When SrAs2S6 (P-31m) is calculated with PET-OMAD-S (machine-learned potential), the bulk modulus is 49 GPa.
We ran SevenNet-l3i5 (machine-learned potential) on CaLaNiCu (Amm2) and found that its bulk modulus is 48 GPa.
When Al2B2PSbAs2 (P1) is calculated with PET-MAD-S 1.6 (machine-learned potential), the bulk modulus is 81 GPa.
We ran PET-OMat-S (machine-learned potential) on WMoIrAg (Pmma) and found that its bulk modulus is 243 GPa.
We ran DFT-PBEsol on YScGa (P4/nmm) and found that its bulk modulus is 66 GPa.
We ran DFT-PBEsol on Ba2SrCaS4 (P2/m) and found that its bulk modulus is 51 GPa.
We ran MACE-MPA-0 (machine-learned potential) on MnCo2Ni2Pt3 (Cm) and found that its bulk modulus is 198 GPa.
We ran PET-OMat-S (machine-learned potential) on TaWCo4 (P63mc) and found that its bulk modulus is 227 GPa.
When HfZr4N (P-1) is calculated with PET-OMAD-S (machine-learned potential), the bulk modulus is 112 GPa.
When InGaSe2 (Pmma) is calculated with PET-MAD-S 1.6+D3(BJ) (machine-learned potential), the bulk modulus is 30 GPa.
When Ti6V6Mn2Cu (Fmmm) is calculated with PET-OMat-S (machine-learned potential), the bulk modulus is 143 GPa.
When BeCd3SeTe3 (Cm) is calculated with PET-OMAD-S (machine-learned potential), the bulk modulus is 45 GPa.
When TaWMo2P4 (P3m1) is calculated with DFT-PBEsol, the bulk modulus is 236 GPa.
When PdPt3Cu2Al2 (Fmm2) is calculated with DFT-r2SCAN, the bulk modulus is 205 GPa.
When Ga4Al3In3P4Sb6 (Cm) is calculated with PET-OMat-S (machine-learned potential), the bulk modulus is 51 GPa.
When Rh3Pt12Cu (P4/mmm) is calculated with DFT-r2SCAN, the bulk modulus is 267 GPa.
We ran PET-OMat-S (machine-learned potential) on Co3PdZr2Si4 (C222) and found that its bulk modulus is 169 GPa.
We ran PET-OMat-S (machine-learned potential) on Pt4Pd5Ge4 (I4/m) and found that its bulk modulus is 147 GPa.
When ZrTa4Nb3N8 (P3m1) is calculated with PET-OMat-S (machine-learned potential), the bulk modulus is 325 GPa.
We ran DFT-r2SCAN on BaCaCdPAs (Cmc21) and found that its bulk modulus is 46 GPa.
When ZrIrGa2 (Cmcm) is calculated with SevenNet-l3i5 (machine-learned potential), the bulk modulus is 144 GPa.
When Cr2Rh3Zn (P4/mmm) is calculated with DFT-r2SCAN, the bulk modulus is 194 GPa.
We ran PET-MAD-S 1.6 (machine-learned potential) on RaI3Br (P1) and found that its bulk modulus is 10 GPa.
When Hf3GaN2 (P63/mmc) is calculated with DFT-PBEsol, the bulk modulus is 198 GPa.